First-principles data

- Sr₂Au₃Ag (Cm): DFT (PBEsol) electronic density of states near the Fermi level (within about 0.2 eV) 0.311 states/eV per atom, isotropic shear modulus μ (Hill approximation) 21.72 GPa, Young's modulus E in the Hill approximation 58.58 GPa, Poisson's ratio (Voigt–Reuss–Hill average) 0.349, polycrystalline P-wave velocity 3.039 km/s, polycrystalline shear wave velocity 1.465 km/s
- ZrCo2P2 (P-3m1), (11-20) surface, 5.4 Å film: DFT (r2SCAN) electronic density of states near the Fermi level (within about 0.2 eV) 0.852 states/eV per atom
- LaYNi₄Sn₂(112̄0) slab (P6̄m2), film 4.3 angstroms in thickness: DFT (PBEsol) electronic density of states near the Fermi level (within about 0.2 eV) 0.700 states/eV per atom
- mitrofanovite Pt₃Te₄(112̄0) slab, film 10.0 angstroms in thickness: MS-B86bl electronic density of states near the Fermi level (within about 0.2 eV) 0.469 states/eV per atom